First-principles data

[r2SCAN] Sr3As2 (space group Immm): lattice parameter along the a axis = 4.614 Å, lattice parameter b = 6.001 Å, cell parameter along the c axis = 14.59 Å, calculated density = 3.393 g/cm³, average nearest-neighbor distance = 3.109 Å, minimum atomic pair distance r_min = 3.095 Å
[HSE06] LaBiAl2O6 (space group Imm2), Ti substituting for Bi, 1 in 4: lattice parameter along the a axis = 5.341 Å, lattice parameter b = 7.495 Å, cell parameter along the c axis = 5.416 Å, per-atom volume change ΔV/V0 = -0.811 %
[PBEsol] delta′-dititanium nitride (space group I41/amd, #141), Cd_Ti defect, 1 in 20: electronic density of states near the Fermi level (within about 0.4 eV) = 0.530 states/eV per atom
[HSE06] Cu4ZrS4 (space group I-42m), (001) surface, 5.3 Å film: theoretical energy gap = 2.4 eV
[HSE06] Al2Co3Mo3 (space group R32, #155), (10-10) surface, 10.0 Å film: electronic density of states near the Fermi level (within about 0.2 eV) = 0.556 states/eV per atom
[r2SCAN] Ti5Ge (space group Cmmm, #65): enthalpy of formation = -0.3 eV per atom
[HSE06] LuLiTe2 (space group R-3m, #166), (11-20) surface, 10.5 Å film: average nearest-neighbor distance = 2.877 Å, geometric slab thickness excluding atomic radii = 8.914 Å, minimum atomic pair distance r_min = 2.796 Å
[PBEsol] Nb3Ta10 (space group P-1, #2), V_Ta^{0} defect (next to 8 Ta), 26-atom cell: electronic density of states near the Fermi level (within about 0.4 eV) = 1.254 states/eV per atom
[HSE06] La5Ge2Sb (space group Fmmm, #69), V_Sb^{0} defect, 32-atom cell: electronic density of states near the Fermi level (within about 0.4 eV) = 0.872 states/eV per atom
[r2SCAN] LiNaCs2Ge2F12 (space group C2, #5): enthalpy of formation = -3.0 eV per atom
[HSE06] BaRuV2O8 (space group P-3m1), (10-10) surface, 9.5 Å film: net magnetization = 0.2 μB per atom
[r2SCAN+D3(BJ)] BeAl6P2As5 (space group C2), close pair (remark: doubtful: it includes the strain energy of another functional's geometry): defect–defect interaction energy (negative if attractive) = 0.042 eV
[PBEsol] Ni2Pt5Co2Fe (space group P4/mmm, #123), (110) surface, 7.6 Å film: vacuum work function = 5.3 eV
[PBEsol] Sn2ZnCa4 (space group R-3m, #166), V_Ca^{0} defect (5-fold site), 28-atom cell, from the pure elements: defect formation energy = 1.7 eV
[r2SCAN] Zn3Zr4Hf (space group P4/mmm, #123), vanadium dopant on a Zr site (next to 4 Hf, 4 Zn and 4 Zr), 1 in 16 (remark: doubtful): M_tot per cell = 2.126 μB, maximum atom-resolved spin moment = 2.311 μB
[r2SCAN] NbRb2F2Br4 (space group C2/m, #12) (remark: doubtful: a missing or small moment may come from starting with too little spin, or none): electronic density of states near the Fermi level (within about 0.2 eV) = 0.510 states/eV per atom